Simulation summary

| formula | symmetry | system | method | remark | result |
|---|---|---|---|---|---|
| HfSiO4 | I41/amd | La on Hf's site next to a vacancy of O, charge +2, spin 1/2, about C1 symmetry, nucleus: Hf with 8 O at 2.04 to 2.29 Å, 2.1 Å from the atom with the most spin | DFT-HSE06 | the defect's images may have set the spin's place; the isotropic part lacks core polarization | ¹⁷⁷Hf isotropic hyperfine parameter a_iso -18.1 MHz; ¹⁷⁷Hf dipolar HFC A_dip (A∥ = A_iso + 2A_dip) -0.61 MHz |
| diamond(100)-(2×1), with one H on each dimer atom | - | etch step (*C)2(*CH)CH + H2O(g) → (*C)(*CH)CH(OH) + *CH (H2O breaking the C-C back bond), computational cell spanning 1.01 nm² in the surface plane | transition-state theory on r²SCAN+rVV10 | this method missed its lab check on barriers | common logarithm of the rate in s⁻¹ per empty site for crossing the barrier from the gas at 1 Torr and 25 °C -81.1; common logarithm of the rate in s⁻¹ per empty site for crossing the barrier from the gas at 1 Torr and 250 °C -44.9; common logarithm of the rate in s⁻¹ per empty site for crossing the barrier from the gas at 1 Torr and 600 °C -25.6; log10 k (k in s⁻¹, reaction from the adsorbed state, 25 °C) -75.4 |
| hydroxylated α-cristobalite SiO2(101) (4.9 OH/nm², single silanols) | - | etch step (*O)SiF2(CH3) + HF(g) + NH3(g) → *OH + NH3(g) + SiF3(CH3)(g) (HF breaking the last Si-O back bond, with NH3 as the proton's relay), computational cell spanning 1.63 nm² in the surface plane | HSE06-D3(BJ)//r²SCAN+rVV10 | - | calculated energy gap E_g of the thin slab with its surface states prior to the reaction 7.76 eV; HOMO level of the slab before the etch step (E_vac = 0) -9.05 eV; slab LUMO energy vs. vacuum before the reaction step -1.29 eV; calculated HOMO–LUMO gap of the thin slab after the step (including surface states, any gaseous product removed) 7.57 eV; highest occupied eigenvalue of the reacted slab, referenced to the vacuum level, with no gas-phase products present -9.02 eV; E_LUMO − E_vac of the slab (after the step, any gaseous product desorbed) -1.44 eV |
| amorphous In-Ga-O with In:Ga = 3:1 | - | O atom (bonded to 3 In; 1.70 Å from the defect) at interstitial H (charge -1; as a hydroxyl; nearest metals In at 2.6 Å, In at 2.6 Å, In at 3.0 Å, In at 3.0 Å and Ga at 3.2 Å) | HSE06 on r²SCAN geometries | such values missed their lab check; a learned potential made the glass; it may ionize in a larger cell; metals trap two of the electrons, and in HSE06 such forms are almost never as stable as charge +1; includes a lasting rearrangement of the glass | ¹⁷O C_Q 3.52 MHz |
| polar orthorhombic (Pca21) Hf0.25Zr0.75O2 with Ba on 3.12% of the cation sites and compensating vacancies on 1.56% of the O sites | - | zero stress, single Zr24Hf7BaO63 SQS cell, homogeneous polarization switching with polar and spacer layers interchanged | DFT (LDA) | the same calculation in r2SCAN+rVV10 missed its lab check; real films switch at far lower fields | ideal coercive field from the steepest point of the switching energy profile, forward 10.4 MV/cm; backward intrinsic coercive field (maximum-slope estimate from the switching path) 8.6 MV/cm |
| Ru(0001) (clean) | - | band of the antisymmetric Ru-N stretch of N bonded to C and three Ru (2 modes per cell) at the reacting site after the step NMe2* → NMe* + CH3* (earlier: NMe2 is adsorbed alone), cell covering 1.0 square nanometres | r²SCAN+rVV10 | not checked against measurements; the product may have lower forms | infrared intensity I_⊥ (per cell, field perpendicular to the surface plane) 0.0 km/mol |
| β-Ga2O3 | C2/m | manganese atom occupying a gallium lattice site, charge -1, spin 5/2, on the Ga site with 6 O at a mean 2.00 Å, about Cs symmetry, nucleus: Ga with 4 O at 1.84 Å, 3.49 Å from the atom with the most spin, mean of 2 alike | DD-PBE0 on HSE06 geometries | the isotropic part lacks core polarization | A_iso(⁶⁹Ga) 3.29 MHz; axial hyperfine coupling constant b of ⁶⁹Ga (with A∥ = a + 2b) 0.39 MHz |
| gaseous GeMe2F | - | name: fluorodimethylgermanium | binary-encounter-Bethe (BEB) theory on G0W0 levels//ωB97X-D3(BJ) | this method missed its lab check | peak total electron-impact ionisation cross-section 10.8 Å² |